Computed values

Crystal; Space group; Case; Theory; Remark; Result
rhombohedral tungsten(IV) sulfide; -; -2.4% axial strain along [11̄00] at fixed cross-section; rVV10; -; "elastic strain energy 8.005 meV per atom; uniaxial stress (tension positive) -5.912 GPa"
orthorhombic BiMoN₃; Cmcm; (001) in-plane biaxial strain of -3%; DFT (LDA); -; "elastic strain energy 25.69 meV per atom; average in-plane stress (tensile positive) -10.57 GPa"
monoclinic FrAgCu₂Se₂; C2/m; (010) in-plane biaxial strain of +2%, no out-of-plane cell relaxation; DFT-PBEsol; -; "elastic strain energy 2.889 meV per atom; average in-plane stress (tensile positive) 0.706 GPa"
trigonal CaLaPd₂As₂; P3̄m1; uniaxial strain ε = +2.4% along [112̄0]; DFT-PBEsol; doubtful; elastic strain energy 3.556 meV per atom
zinc-blende GaN; F-43m; +1.5% uniaxial strain along [111]; Tersoff (force field); -; "elastic strain energy 2.534 meV per atom; uniaxial stress (tension positive) 4.776 GPa"
tetragonal Ba₂ScO₃F; P4/nmm; -2.4% axial strain along [001] at fixed cross-section; r²SCAN+SOC; -; "elastic strain energy 4.381 meV per atom; uniaxial stress (tension positive) -3.662 GPa"
trigonal GaAlAsSb; P3m1; (0001) in-plane biaxial strain of -3.6%; PET-OMat-S (machine-learned potential); -; "elastic strain energy 29.41 meV per atom; average in-plane stress (tensile positive) -5.087 GPa"
tetragonal FrInO₂; I4̄2d; uniaxial strain ε = +2% along [100]; PET-MAD-S 1.6 (machine-learned potential); -; "elastic strain energy 1.775 meV per atom; uniaxial stress (tension positive) 1.297 GPa"
BeS; P42/mnm; +4.5% biaxial strain in the (001) plane; PET-MAD-S 1.6 (machine-learned potential); -; "elastic strain energy 32.15 meV per atom; average in-plane stress (tensile positive) 7.284 GPa"
tetragonal ordered MgS₀.₈Te₀.₂; I4̄m2; (001) in-plane biaxial strain of +1%; MACE-MPA-0 (machine-learned potential); -; "elastic strain energy 0.651 meV per atom; average in-plane stress (tensile positive) 0.410 GPa"
1T-SnSe2; P-3m1; +0.75% uniaxial strain along [1-100]; r²SCAN+D3(BJ); -; "elastic strain energy 0.456 meV per atom; uniaxial stress (tension positive) 0.739 GPa"
cubic spinel trigermanium tetranitride; -; uniaxial strain ε = +3% along [111]; DFT-PBEsol; -; "elastic strain energy 13.68 meV per atom; uniaxial stress (tension positive) 14.46 GPa"
anatase titanium(IV) oxide; I4₁/amd; (100) in-plane biaxial strain of +1%; GFN1-xTB (tight binding); -; "elastic strain energy 0.698 meV per atom; average in-plane stress (tensile positive) 1.071 GPa"
tetragonal zirconium monotelluride (ZrTe); P4/nmm; (001) in-plane biaxial strain of +1.2%; vdW-DF3-opt1; -; "elastic strain energy 4.220 meV per atom; average in-plane stress (tensile positive) 2.405 GPa"
WTiSi3C5; P3m1; -2.4% uniaxial strain along [11-20]; SevenNet-l3i5 (machine-learned potential); -; "elastic strain energy 5.017 meV per atom; uniaxial stress (tension positive) -5.833 GPa"
orthorhombic HgBe₃S₂Se₂; Pmm2; (001) in-plane biaxial strain of -1.6%; DFT-PBEsol; -; "elastic strain energy 3.354 meV per atom; average in-plane stress (tensile positive) -1.914 GPa"
monoclinic Cu₂CdGeSe₃Te; Cm; uniaxial strain ε = -0.5% along [010]; vdW-DF3-opt2; -; "elastic strain energy 0.148 meV per atom; uniaxial stress (tension positive) -0.282 GPa"
tetragonal SnSi₆C; P4̄2m; (001) in-plane biaxial strain of +2.4%, no out-of-plane cell relaxation; SCAN+rVV10; -; "elastic strain energy 15.40 meV per atom; average in-plane stress (tensile positive) 5.192 GPa"
15R-zinc monosulfide; -; (0001) in-plane biaxial strain of +1.5%; DFT (r2SCAN); -; "elastic strain energy 4.309 meV per atom; average in-plane stress (tensile positive) 2.301 GPa"
AlB6N4P3; R3m; +3% biaxial strain in the (0001) plane; DFT (r2SCAN); -; "elastic strain energy 25.03 meV per atom; average in-plane stress (tensile positive) 13.94 GPa"
cubic Nb₂CrMn; Fm3̄m; uniaxial strain ε = -1% along [001]; PET-OMat-S (machine-learned potential); -; "elastic strain energy 1.322 meV per atom; uniaxial stress (tension positive) -2.874 GPa"
tetragonal LuCo₂Ge₂; I4/mmm; uniaxial strain ε = +3% along [001]; MACE-MPA-0 (machine-learned potential); -; "elastic strain energy 4.800 meV per atom; uniaxial stress (tension positive) 3.132 GPa"
Ga4BAs5; R3m; -1% uniaxial strain along [11-20]; DFT (r2SCAN); -; "elastic strain energy 0.846 meV per atom; uniaxial stress (tension positive) -1.303 GPa"
monoclinic KLaTi₂O₆; C2/m; uniaxial strain ε = +1% along [010]; MACE-MPA-0 (machine-learned potential); -; "elastic strain energy 0.722 meV per atom; uniaxial stress (tension positive) 1.348 GPa"